First-principles data

compound & system & theory & remark & result \\
\hline
bare (110) face of tungsten & reaction C6H5* + H2O → C6H6 + OH* at a full inhibitor layer of C6H6 (bound by C6H6 → C6H5* + ½ H2; 2.7 per nm²), 1.48 nm² cell & optB88-vdW//r2SCAN+rVV10 & r2SCAN+rVV10 missed its lab check on layers' densities and losses; includes a rearrangement of the surface & ΔE‡ (from the adsorbed state) 0.11 eV \\
pristine NiAl(110) & reaction MoOCl4 → MoOCl3* + Cl*, 0.92 nm² cell, gas at 10 Pa & transition-state theory on optB88-vdW//r2SCAN+rVV10 & r2SCAN+rVV10 missed its lab check on sticking probabilities; the product can fall back, so it assumes a further step that takes 1 s & lg(r_net / s⁻¹) per site, competing pathways excluded, T = 150 °C 1.7; lg(r_net / s⁻¹) per site, competing pathways excluded, T = 250 °C 1.4; lg(r_net / s⁻¹) per site, competing pathways excluded, T = 350 °C 1.1; lg(r_net / s⁻¹) per site, competing pathways excluded, T = 450 °C 0.9 \\
bare Mo(110) & tris(tert-butoxy)(hydroxy)silane adsorbed on a full inhibitor layer of aniline (bound by aniline → C6H6N* + ½ H2; 2.6 per nm²), 1.54 nm² cell & r2SCAN+rVV10 & not checked against measurements & E_ads of the molecule (negative = bound) -1.01 eV \\
amorphous HfO₂ surface bearing 6.7 OH groups per nm² & reaction O-H* + HfCp(OMe)3 → O-Hf(C5H5)(OMe)2* + MeOH (HfCp(OMe)3 = (cyclopentadienyl)trimethoxohafnium) at a full inhibitor layer of butanethiol (bound by BuSH + OH* → C4H9S* + H2O; 3.3 per nm²), 1.19 nm² cell, gas at 10 Pa & transition-state theory on r2SCAN+rVV10 & not checked against measurements; a surface atom is drawn up, over an unknown barrier; an unconfirmed saddle; one patch of a glass that a learned potential made; with estimated vibrations & lg(r_net / s⁻¹) per site, competing pathways excluded, T = 150 °C -11.5; lg(r_net / s⁻¹) per site, competing pathways excluded, T = 250 °C -10.1; lg(r_net / s⁻¹) per site, competing pathways excluded, T = 350 °C -9.5 \\
amorphous Al₂O₃ surface bearing 7.2 OH groups per nm² & reaction GeCl4 → GeCl3* + Cl* (with one of the surface's OH pulled off it and onto the Ge, so that the unit has no bond to the surface), 1.11 nm² cell & rev-vdW-DF2//r2SCAN+rVV10 & not checked against measurements; a product has no bond to the surface, and might desorb; one patch of a glass that a learned potential made; the slab has a lower form & reaction energy from the separated reactants to the adsorbed products -0.91 eV \\
(110) face of silicon in which every outermost atom carries one hydrogen atom & reaction Si-H* + HfCl4 → Si-Cl* + HfHCl3, 1.25 nm² cell & r2SCAN+rVV10 & not checked against measurements & reaction energy from the separated reactants to the adsorbed products 0.74 eV; reaction energy between isolated reactants and isolated products 1.21 eV; E_des of the gaseous product 0.47 eV \\
bare TiN(100) & reaction RuCpEt(CO)2 → Ru(C5H5)(CO)2* + Et* (RuCpEt(CO)2 = dicarbonyl(cyclopentadienyl)(ethyl)ruthenium) at a full inhibitor layer of acetylacetone (enol) (bound by Hacac → C5H7O2* + ½ H2; 3.4 per nm²), less one molecule per cell,, 1.78 nm² cell, gas at 10 Pa & transition-state theory on rev-vdW-DF2//r2SCAN+rVV10 & not checked against measurements; its electronic state is in doubt; with estimated vibrations & Ea(from adsorbed state, 250 °C) in the Arrhenius rate law 1.20 eV; log10 of the first-order rate constant for reaction of the adsorbed species, in s⁻¹, at 250 °C 2.2; log10 of the backward rate constant (s⁻¹) at 250 °C 0.8; log10 of the site-normalized forward reaction rate in s⁻¹ at 250 °C, treating the reaction as irreversible -9.5 \\
β-Si3N4(0001) with 6.0 OH and 6.0 NH per nm², carrying the product of O-H* + Mo(C6H6)2 → O-Mo(C6H6)(C6H6·H)* & reaction Mo(C6H6)(C6H6·H)* + H2 → MoH(C6H6)(C6H6·H)* + H* (with that H on an atom that held the fragment), 1.50 nm² cell & rev-vdW-DF2//r2SCAN+rVV10 & not checked against measurements; a higher saddle may lie on the way; a lower path may exist; the slab has a lower form & ΔE‡ (from the adsorbed state) 0.91 eV; ΔETS (vs. separated reactants) 0.83 eV \\
hydroxylated rutile SnO2(110), with 4.7 terminal OH and 4.7 bridging OH per nm² & reaction O-H* + HfCl4 → O-HfCl3* + HCl at a full inhibitor layer of (dimethylamino)trimethylsilane (bound by SiMe3(NMe2) + H* → SiC3H9* + C2H7N; 2.3 per nm²), less one molecule per cell,, 1.29 nm² cell, gas at 10 Pa & transition-state theory on optB88-vdW//r2SCAN+rVV10 & not checked against measurements; an unconfirmed saddle; sensitive to the slab's thickness; with estimated vibrations & Ea(from adsorbed state, 250 °C) in the Arrhenius rate law 0.79 eV; log10 of the first-order rate constant for reaction of the adsorbed species, in s⁻¹, at 250 °C 5.5; log10 of the backward rate constant (s⁻¹) at 250 °C 10.4; log10 of the reaction probability at 250 °C 0.0 \\
Ge(100)-(2×1), with one H on each dimer atom & AsH3 adsorbed, 1.28 nm² cell & ωB97M-V//r2SCAN+rVV10 & not checked against measurements & E_ads of the molecule (negative = bound) -0.31 eV \\
bare (111) face of copper & reaction Ru(tmm)(CO)3 → Ru(tmm)(CO)2* + CO* (Ru(tmm)(CO)3 = tricarbonyl(trimethylenemethane)ruthenium) at a full inhibitor layer of imidazole (bound by imidazole → C3H3N2* + ½ H2; 6.1 per nm²), 1.48 nm² cell, gas at 10 Pa & transition-state theory on r2SCAN+rVV10 & not checked against measurements; a higher saddle may lie on the way; a product has no bond to the surface, and might desorb; a surface atom is drawn up, over an unknown barrier; from a constrained structure, not a true saddle; with estimated vibrations & log10 of the backward rate constant (s⁻¹) at 250 °C 4.5 \\
bare (111) face of iridium & reaction [C5H14NSi]* + MoO2Cl2 → Cl* + [C5H14NSi]MoO2Cl* at a full inhibitor layer of (dimethylamino)trimethylsilane (bound by SiMe3(NMe2) → SiC5H14N* + ½ H2; 1.9 per nm²), 1.59 nm² cell & rev-vdW-DF2//r2SCAN+rVV10 & not checked against measurements; an unconfirmed saddle & ΔETS (vs. separated reactants) 0.34 eV; ΔE‡ (from the adsorbed state) 0.94 eV \\
clean (111) surface of copper in comparison with amorphous SiO₂ bearing 4.1 OH per square nanometer & initial uptake of bis(tert-butylimido)bis(dimethylamido)molybdenum with no inhibitor, precursor at 10 Pa & transition-state theory on optB88-vdW//r2SCAN+rVV10 (no better than guessing on published processes) & r2SCAN+rVV10 missed its lab check on sticking probabilities; first steps on ideal surfaces, not a film's selectivity; one patch of a glass that a learned potential made; the limits are for a further step that takes 1 s or no time; the slab has a lower form; this approach missed its lab check on selectivity; uptake on SiO2 may be too high & lower bound on log10(r_uptake on Cu(111) / r_uptake on SiO₂) at 350 °C -5.4 \\
Cu₂O(100) with a bridging OH density of 5.6 nm⁻², as a model of the native oxide on Cu & reaction O-[C6H11]* + Ru(EtCp)2 → O-Ru(EtCp)* + [C6H11]EtCp (Ru(EtCp)2 = bis(ethylcyclopentadienyl)ruthenium) at a full inhibitor layer of 3-hexyne (bound by hexyne + H* → C6H11*; 2.8 per nm²), less one molecule per cell,, 1.43 nm² cell, gas at 10 Pa & transition-state theory on r2SCAN+rVV10 & not checked against measurements; from a constrained structure, not a true saddle; with estimated vibrations & lg(r_net / s⁻¹) per site, competing pathways excluded, T = 150 °C -34.4; lg(r_net / s⁻¹) per site, competing pathways excluded, T = 250 °C -28.0; lg(r_net / s⁻¹) per site, competing pathways excluded, T = 350 °C -23.6 \\
amorphous WO3 with 4.1 OH per nm² (a model of tungsten's native oxide), carrying the product of Ru(PhEt)(Et-chd) → Ru(PhEt)* + Et-chd & H2 adsorbed, 1.46 nm² cell & optB88-vdW//r2SCAN+rVV10 & not checked against measurements; its electronic state is in doubt; one patch of a glass that a learned potential made; the precursor's own reaction is doubtful & E_ads of the molecule (negative = bound) -0.14 eV \\
bare (111) face of platinum & reaction C2H5O* + H2O → EtOH + OH* at a full inhibitor layer of ethanol (bound by EtOH → C2H5O* + ½ H2; 4.2 per nm²), 1.67 nm² cell & r2SCAN+rVV10 & this method missed its lab check on layers' densities and losses; other bonds change too & ΔE‡ (from the adsorbed state) 1.39 eV; ΔETS (vs. separated reactants) 0.65 eV; reaction energy from the separated reactants to the adsorbed products -0.20 eV; reaction energy between isolated reactants and isolated products 0.74 eV; E_des of the gaseous product 0.95 eV \\